Computed values

DFT (PBE) gives O6ReW (P4/mmm, No. 123) (at 12 GPa) a V/N of 13.3 Å³ per atom.